DFT results

Crystal & System & Theory & Remark & Spin density integrated over the atom's Voronoi cell [electrons] \\
\hline
Si & selenium–vacancy defect pair (Se_Si–V_Si), charge -1, spin 1/2, about Cs symmetry, nucleus: Si with 4 Si at 2.36 to 2.38 Å, 6.22 Å from the atom with the most spin, mean of 2 alike & PBEsol on HSE06 geometries & not a gapped ground state in this method; sensitive to the k-mesh & 0.010 \\